{"formula": "indium(III) antimonide", "xc": "DFT (PBEsol)", "empirical-model Hv [GPa]": 3.066, "polycrystalline longitudinal elastic wave velocity vl [km s⁻¹]": 3.515, "isotropic aggregate VS [km s⁻¹]": 1.892, "Debye temperature from elastic constants [K]": 192.9, "observed": "Knoop hardness = 2.2 GPa (sphalerite, 25 g load), longitudinal speed of sound = 3.4 km/s, transverse speed of sound = 1.91 km/s (293 K), Debye temperature = 208 K (zincblende, from elastic constants, referred to 0 K)"}
{"formula": "ScGaGeO", "sg": "R-3m", "case": "on the lattice of ScAlGeO", "xc": "r2SCAN meta-GGA", "density of electronic states g(E) within roughly 0.2 eV on either side of the Fermi level [states/eV per atom]": 0.098}
{"formula": "MnBiGaTe4", "case": "sheet", "xc": "RPBE", "remark": "doubtful", "vacuum work function [eV]": 4.78}
{"formula": "Fe2Co2PtNi", "sg": "P4mm", "case": "+2.4% biaxial strain in the (001) plane", "xc": "DFT (PBE)", "strain along the (001) plane normal [%]": -3.346}
{"formula": "W3Mo4", "sg": "R-3m", "xc": "DFT (PBEsol)", "formation energy [eV/atom]": 0.40}
{"formula": "RuIr3Si8", "sg": "C2/m", "xc": "PET-OMat-S (machine-learned potential)", "G_VRH [GPa]": 46.05, "E_VRH [GPa]": 127.4, "Poisson's ratio (Voigt–Reuss–Hill average)": 0.383, "polycrystalline longitudinal elastic wave velocity vl [km s⁻¹]": 5.513, "isotropic aggregate VS [km s⁻¹]": 2.399, "Debye temperature from elastic constants [K]": 322.8}
{"formula": "C3Si5", "sg": "R3m", "xc": "DFT (PBEsol)", "remark": "doubtful: it includes the strain energy of another functional's geometry", "formation energy [eV/atom]": 0.20}
{"formula": "Sr2TiIrO6", "sg": "P4/mmm", "xc": "r2SCAN meta-GGA", "mass per unit volume [g/cm3]": 6.962, "average nearest-neighbor distance [Å]": 2.114, "length of lattice vector a [Å]": 5.585, "unit-cell parameter c [Å]": 3.910, "average Ir-site bond length (6 nearest neighbors) [Å]": 1.988}
{"formula": "LaYO3", "sg": "P3m1", "case": "-1.2% biaxial strain in the (11-20) plane", "xc": "DFT (PBE)", "remark": "without LO-TO splitting", "highest-frequency Γ mode without LO–TO splitting [cm^-1]": 485}
{"formula": "TiAl3-type TaGa3", "case": "+2% biaxial strain in the (001) plane", "xc": "DFT-LDA", "calculated E_gap [eV]": 0.00}
{"formula": "MnCoNi6", "sg": "P4/mmm", "case": "+2% uniaxial strain along [001], other dimensions held", "xc": "MEAM (force field)", "energy relative to the unstrained structure [meV/atom]": 3.429, "uniaxial normal stress (compression negative) [GPa]": 4.849}
{"formula": "A15 Nb3Sb", "case": "-2% biaxial strain in the (111) plane", "xc": "DFT (PBEsol)", "density of electronic states g(E) within roughly 0.2 eV on either side of the Fermi level [states/eV per atom]": 0.552, "energy relative to the unstrained structure [meV/atom]": 14.00, "average in-plane stress (tensile positive) [GPa]": -6.516}